Simulation summary

formula & case & functional & remark & result \\
\hline
Mo(110)-(2×1)-O (θ = 1/2, 3-fold hollow sites) & N atom (bonded to 2 H and C, and to Mo of the surface) of intact adsorbed BuNH2, adsorption density 0.89 nm⁻² & r2SCAN ΔSCF on r2SCAN+rVV10 geometries & its lab check passed, but had no case like this & core-level N 1s binding energy (from the Fermi level, calibrated to one measured line) 399.88 eV \\
amorphous Si$_{3}$N$_{4}$ surface with 4.3 NH$_{2}$ and 4.3 NH groups per nm² & surface N atom (bonded to 3 Si; 3.7 Å below the adsorbate-free surface's top heavy atom) beside intact adsorbed Mo(NMe2)4, adsorption density 0.86 nm⁻² & PBEsol ΔSCF on r2SCAN+rVV10 geometries & its lab check passed, but had no case like this; one small patch, and a learned potential made the glass; the surface is metastable, as it has a lower form; partly dissociated, with a bond stretched by over 18%; a bond of the surface opens & core-level N 1s binding energy (from the vacuum level of the adsorbate-free surface, calibrated to one measured line) 401.35 eV; core-level N 1s binding-energy shift (relative to the substrate's own line) 0.18 eV \\
gaseous (tert-butylimido)tris(dimethylamido)tantalum (Ta(NtBu)(NMe2)3) & N atom (bonded to C and Ta), isolated-molecule calculation & HSE06 ΔSCF on r2SCAN+rVV10 geometries & its lab check passed, but lacked some of these elements & core-level N 1s binding energy (from the vacuum level, calibrated to one measured line) 401.76 eV; core-level N 1s binding-energy shift (relative to N bonded to 3 H in gaseous NH3) -3.76 eV \\
amorphous SiO$_{2}$ surface with OH at an areal density of 4.1 nm⁻² & N atom (in C10H31N5Ta; bonded to H, 2 C and Ta) of reacted Ta(NMe2)5 (turned into C10H31N5Ta (with H from the slab, on O)), adsorption density 0.69 nm⁻² & HSE06 ΔSCF on r2SCAN+rVV10 geometries & its lab check passed, but had no case like this; one small patch, and a learned potential made the glass; the surface is metastable, as it has a lower form; other products may be lower & core-level N 1s binding energy (from the vacuum level of the adsorbate-free surface, calibrated to one measured line) 405.02 eV \\
AlN(0001) with three NH$_{2}$ and one NH$_{3}$ per four outermost Al atoms, one on each & surface N atom (bonded to H, N and Al; accepting 2 H bonds from N, donating an H bond to N; level with the adsorbate-free surface's top heavy atom) beside reacted XeF2 (split into Xe (with no bond to the surface), F (with no bond to the surface) and F (on Al)), adsorption density 1.00 nm⁻² & PBEsol ΔSCF on r2SCAN+rVV10 geometries & its lab check passed, but had no case like this; the slab has an unscreened polarization field; the slab's own field lowers the top's lines by roughly 0.55 eV against the substrate's; other products may be lower & core-level N 1s binding energy (from the vacuum level of the adsorbate-free surface, calibrated to one measured line) 402.24 eV; core-level N 1s binding-energy shift (relative to the substrate's own line) 1.40 eV \\
0.25 ML O(hcp)/Ru(0001)-(2×2) & N atom (bonded to 2 C and Zr, and to Ru of the surface) of intact adsorbed ZrCp(NMe2)3, adsorption density 0.99 nm⁻² & PBEsol ΔSCF on r2SCAN+rVV10 geometries & its lab check passed, but had no case like this & core-level N 1s binding energy (from the Fermi level, calibrated to one measured line) 398.17 eV \\
hydroxylated m-HfO$_{2}$(-111) with terminal and bridging OH coverages of 2.3 and 2.3 nm⁻² & N atom (in C9H17HfN2O3; bonded to 2 C and Hf, and to Hf of the surface; one of 2 alike) of the adsorbed product of the step O-Hf(C5H5)(NMe2)2* + O3 → O-Hf(C5H5)(NMe2)(NMeCH2-OOOH)* (earlier: HfCp(NMe2)3 binds at O-H and loses NMe2 as HNMe2), adsorption density 0.76 nm⁻² & HSE06 ΔSCF on r2SCAN+rVV10 geometries & its lab check passed, but had no case like this; the product may have lower forms & core-level N 1s binding energy (from the vacuum level of the adsorbate-free surface, calibrated to one measured line) 403.27 eV \\
bare Al(111) & N atom (in C2H6N; bonded to 2 C, and to Al of the surface) of the adsorbed product of the step SiMe3(NMe2) → SiMe3* + NMe2*, coverage 0.91 per nm² & PBEsol ΔSCF on r2SCAN+rVV10 geometries & its lab check passed, but had no case like this; the product may have lower forms & core-level N 1s binding energy (from the Fermi level, calibrated to one measured line) 397.64 eV \\
adsorbate-free (111) surface of CoSi$_{2}$ with Si/Co/Si as its top three atomic layers & N atom (in C8H24N4Ta; bonded to 2 C and Ta; one of 3 alike) of reacted Ta(NMe2)5 (split into C8H24N4Ta (on Co and Si) and C2H6N (on Si)), adsorption density 0.91 nm⁻² & RPBE ΔSCF on r2SCAN+rVV10 geometries & its lab check passed, but had no case like this; other products may be lower & core-level N 1s binding energy (from the Fermi level, calibrated to one measured line) 398.03 eV \\
Si(100)-(2×1) with every dimer capped by one NH$_{2}$ and one H, the NH$_{2}$ groups aligned on one side of the row & surface N atom (bonded to 2 H and Si, and to Al of the adsorbate; donating an H bond to N; 0.1 Å below the adsorbate-free surface's top heavy atom) beside intact adsorbed AlMe2Cl, adsorption density 0.85 nm⁻² & r2SCAN ΔSCF on r2SCAN+rVV10 geometries & its lab check passed, but had no case like this & core-level N 1s binding energy (from the vacuum level of the adsorbate-free surface, calibrated to one measured line) 403.46 eV \\
amorphous InGaZnO4 with 6.9 OH per nm² & N atom (in C8H25N4Zr; bonded to H, 2 C and Zr) of reacted Zr(NMe2)4 (turned into C8H25N4Zr (with H from the slab, on Ga and O)), coverage 0.86 per nm² & HSE06 ΔSCF on r2SCAN+rVV10 geometries & its lab check passed, but had no case like this; one small patch, and a learned potential made the glass; the surface is metastable, as it has a lower form; other products may be lower & core-level N 1s binding energy (from the vacuum level of the adsorbate-free surface, calibrated to one measured line) 404.95 eV \\
bare TiN(100) & surface N atom (bonded to 5 Ti, and to Al of the adsorbate; 0.1 Å above the adsorbate-free surface's top heavy atom) beside intact adsorbed AlMe3, coverage 0.86 per nm² & PBEsol ΔSCF on r2SCAN+rVV10 geometries & its lab check passed, but had no case like this & core-level N 1s binding energy (from the Fermi level, calibrated to one measured line) 397.33 eV; core-level N 1s binding-energy shift (relative to the substrate's own line) -0.10 eV \\
bare Rh(111) & N atom (bonded to H, C and N, and to Rh of the surface) of intact adsorbed benzotriazole, coverage 1.01 per nm² & r2SCAN ΔSCF on r2SCAN+rVV10 geometries & its lab check passed, but had no case like this & core-level N 1s binding energy (from the Fermi level, calibrated to one measured line) 400.25 eV \\
bare, distorted (100) surface of cubic TaN & surface N atom (bonded to 4 Ta, and to C of the adsorbate; 0.5 Å above the adsorbate-free surface's top heavy atom) beside reacted hexafluorobutadiene (split into C4F2 (on N and Ta) and 4 × F (on Ta)), adsorption density 0.65 nm⁻² & PBEsol ΔSCF on r2SCAN+rVV10 geometries & its lab check passed, but had no case like this; the thin slab distorts; the surface is metastable, as it has a lower form; the slab is probably too thin, so it may be 0.4 eV off; other products may be lower & core-level N 1s binding energy (from the Fermi level, calibrated to one measured line) 398.60 eV; core-level N 1s binding-energy shift (relative to the substrate's own line) -0.04 eV \\
gaseous bis(dimethylamino)silane (SiH2(NMe2)2) & N atom (bonded to 2 C and Si; one of 2 alike), isolated molecule & RPBE ΔSCF on r2SCAN+rVV10 geometries & - & core-level N 1s binding energy (from the vacuum level, calibrated to one measured line) 403.94 eV; core-level N 1s binding-energy shift (relative to N bonded to 3 H in gaseous NH3) -1.58 eV \\
clean α-Al$_{2}$O$_{3}$(0001) & N atom (bonded to 3 Si, and to Al of the surface) of intact adsorbed trisilylamine, adsorption density 0.73 nm⁻² & r2SCAN ΔSCF on r2SCAN+rVV10 geometries & its lab check passed, but had no case like this; at best metastable, as a reacted form is lower & core-level N 1s binding energy (from the vacuum level of the adsorbate-free surface, calibrated to one measured line) 403.13 eV \\
monoclinic HfO$_{2}$(010) sandwiched between W(110) electrodes with 5.6 additional O atoms/nm² & added N atom (bonded to 2 W at 2.03 to 2.14 Å and 2 Hf at 2.13 to 2.15 Å; 1.7 Å into the monoclinic HfO2(010) from the electrode's outer plane) at N on O's site (1.7 Å into the monoclinic HfO2(010) from the electrode's outer plane) in a stack & PBEsol ΔSCF on r2SCAN geometries & atoms' shifts narrowly missed their lab check; one small model of the interface; the oxide's binding energies are probably too high & core-level N 1s binding energy (from the Fermi level, calibrated to one measured line) 396.83 eV \\
bare W(110) & N atom (in C6H18HfN3; bonded to 2 C and Hf) of the adsorbed product of the step Hf(NMe2)4 → Hf(NMe2)3* + NMe2*, coverage 0.88 per nm² & PBEsol ΔSCF on r2SCAN+rVV10 geometries & its lab check passed, but had no case like this; the product may have lower forms; the hole is probably overscreened in this small cell; a charge-transfer final state, so the main line may lie higher & core-level N 1s binding energy (from the Fermi level, calibrated to one measured line) 398.27 eV \\
amorphous Al2O3 on amorphous InGaZnO4 & added N atom (bonded to 1 Ga at 1.89 Å, 1 Zn at 1.95 Å and 2 In at 2.14 to 2.24 Å; 2.5 Å into the amorphous InGaZnO4 from the interface) at an O vacancy with added N (charge -1; 2.5 Å into the amorphous InGaZnO4 from the interface) in a stack & r2SCAN ΔSCF on HSE06 geometries & atoms' shifts narrowly missed their lab check; one small model of the interface; includes a wider rearrangement of the stack & core-level N 1s binding energy (from the valence band maximum of amorphous InGaZnO4, calibrated to one measured line) 394.80 eV \\
Si$_{3}$N$_{4}$/Si(001) & mean line of the regular N atoms inside the amorphous Si3N4 in a stack & HSE06 ΔSCF & one small model of the interface & core-level N 1s binding energy (from the valence band maximum of Si, calibrated to one measured line) 397.28 eV \\